Computed values

* HgBa2Ca2Zn3O8 in P4/mmm, #123: DFT-PBEsol calculated density 6.100 g cm⁻³, average distance from each atom to its closest neighbor 2.137 Å, a-axis lattice constant 3.953 Å, c lattice constant 15.32 Å, mean distance between the zinc site and the 4 closest atoms 1.978 Å
* K2TiF6 (potassium fluorotitanate) in P-3m1, #164: DFT-r2SCAN calculated density 3.077 g cm⁻³, average distance from each atom to its closest neighbor 2.076 Å, a-axis lattice constant 5.701 Å, c lattice constant 4.604 Å, mean distance between the titanium site and the 6 closest atoms 1.873 Å [measured: density 3.012 g/cm³ (relative density), a = 5.72, c = 4.66 Å (J1_13 type)]
* CoAg in Pmma: DFT-PBE calculated density 9.478 g cm⁻³, average distance from each atom to its closest neighbor 2.584 Å
* TiWIrCu in P4mm, #99: DFT-PBEsol calculated density 14.30 g cm⁻³, average distance from each atom to its closest neighbor 2.581 Å, a-axis lattice constant 3.062 Å, c lattice constant 6.035 Å, mean distance between the iridium site and the 14 closest atoms 2.794 Å
* Sr2ZrSnS6 in P-3m1: DFT-PBE calculated density 3.807 g cm⁻³, average distance from each atom to its closest neighbor 2.672 Å, a-axis lattice constant 6.863 Å, c lattice constant 6.176 Å, mean distance between the tin site and the 6 closest atoms 2.545 Å
* Sn2Pt2S7Se in P3m1, #156: rev-vdW-DF2 calculated density 6.136 g cm⁻³, average distance from each atom to its closest neighbor 2.510 Å, a-axis lattice constant 3.648 Å, c lattice constant 21.86 Å, mean distance between the platinum site and the 6 closest atoms 2.418 Å
* PdIrSi in P-62m: DFT-PBE calculated density 12.52 g cm⁻³, average distance from each atom to its closest neighbor 2.431 Å, a-axis lattice constant 6.316 Å, c lattice constant 3.762 Å, mean distance between the iridium site and the 4 closest atoms 2.434 Å
* SnGeS2 in P4/mmm: DFT-PBEsol calculated density 4.935 g cm⁻³, average distance from each atom to its closest neighbor 2.778 Å, a-axis lattice constant 3.933 Å, c lattice constant 5.556 Å, mean distance between the sulfur site and the 6 closest atoms 2.780 Å
* Ni2InSn in Fm-3m, #225, -1% biaxial strain in the (001) plane: DFT-PBE calculated density 9.239 g cm⁻³, average distance from each atom to its closest neighbor 2.736 Å, minimum first-shell coordination distance d_min of In 2.736 Å, longest In–neighbour distance in the first coordination sphere 2.736 Å, (001) out-of-plane strain 1.401 %
* Rb4CrPtF12 in R-3m: DFT-PBE calculated density 3.985 g cm⁻³, average distance from each atom to its closest neighbor 2.173 Å, a-axis lattice constant 6.219 Å, c lattice constant 30.48 Å, mean distance between the rubidium site and the 12 closest atoms 3.125 Å
* Sn2Ge5C in P3m1: DFT-PBEsol calculated density 5.587 g cm⁻³, average distance from each atom to its closest neighbor 2.382 Å, a-axis lattice constant 3.976 Å, c lattice constant 13.30 Å, mean distance between the carbon site and the 4 closest atoms 2.308 Å
* WMo5 in P2/m: DFT-PBEsol calculated density 11.90 g cm⁻³, average distance from each atom to its closest neighbor 2.711 Å, a-axis lattice constant 2.713 Å, length of lattice vector b 4.445 Å, c lattice constant 7.677 Å, lattice parameter β (conventional cell) 90.06 deg
* CrMoN2 in P6_3/mmc, #194, P-3m1 order with 25% unlike pairs: DFT-PBE (remark: doubtful) calculated density 8.030 g cm⁻³, average distance from each atom to its closest neighbor 2.072 Å
* TiSi2N4 in I-42d: DFT-PBE calculated density 3.525 g cm⁻³, average distance from each atom to its closest neighbor 1.791 Å, a-axis lattice constant 6.780 Å, c lattice constant 6.560 Å, mean distance between the titanium site and the 4 closest atoms 1.931 Å
* LaYGa2O6 in Fm-3m, #225: DFT-PBEsol calculated density 6.845 g cm⁻³, average distance from each atom to its closest neighbor 2.074 Å, a-axis lattice constant 7.660 Å, mean distance between the gallium site and the 6 closest atoms 1.915 Å
* HgSnNAs in P3m1, #156: DFT-PBE calculated density 7.239 g cm⁻³, average distance from each atom to its closest neighbor 2.295 Å, a-axis lattice constant 4.012 Å, c lattice constant 6.716 Å, average distance from the Sn site to its first coordination shell 2.076 Å
* W3NbS4Se4 in P3m1, #156: PBE+D3(BJ) calculated density 7.996 g cm⁻³, average distance from each atom to its closest neighbor 2.475 Å, a-axis lattice constant 3.253 Å, c lattice constant 24.66 Å, mean distance between the tungsten site and the 6 closest atoms 2.496 Å
* HfZr3S8 in P-43m, #215: DFT-PBEsol calculated density 4.921 g cm⁻³, average distance from each atom to its closest neighbor 2.520 Å, a-axis lattice constant 6.207 Å, average distance from the S site to its first coordination shell 2.913 Å
* WIr in P4/nmm, #129: DFT (LDA) calculated density 21.29 g cm⁻³, average distance from each atom to its closest neighbor 2.679 Å, a-axis lattice constant 2.730 Å, c lattice constant 7.869 Å, mean distance between the iridium site and the 14 closest atoms 2.893 Å
* HfTi3Al2C2 in P3m1: DFT-r2SCAN calculated density 5.703 g cm⁻³, average distance from each atom to its closest neighbor 2.325 Å, a-axis lattice constant 3.115 Å, c lattice constant 13.86 Å, mean distance between the titanium site and the 3 closest atoms 2.122 Å
* AsTaO4 in Cmmm: DFT-PBE calculated density 7.120 g cm⁻³, average distance from each atom to its closest neighbor 2.020 Å, a-axis lattice constant 6.798 Å, length of lattice vector b 7.002 Å, c lattice constant 3.134 Å, mean distance between the arsenic site and the 6 closest atoms 2.145 Å
* NaLaRu2O6 in P4/mmm: DFT-PBEsol calculated density 6.509 g cm⁻³, average distance from each atom to its closest neighbor 2.079 Å, a-axis lattice constant 3.924 Å, c lattice constant 7.623 Å, mean distance between the ruthenium site and the 6 closest atoms 1.954 Å
* Al2SbCl in R-3m, #166: DFT-PBEsol calculated density 3.774 g cm⁻³, average distance from each atom to its closest neighbor 2.825 Å, a-axis lattice constant 4.136 Å, c lattice constant 18.81 Å, mean distance between the aluminum site and the 6 closest atoms 2.859 Å
* PVO4 in I41/a: DFT-PBEsol (remark: doubtful) calculated density 4.667 g cm⁻³, average distance from each atom to its closest neighbor 1.662 Å, a-axis lattice constant 4.559 Å, c lattice constant 9.989 Å, mean distance between the phosphorus site and the 8 closest atoms 2.094 Å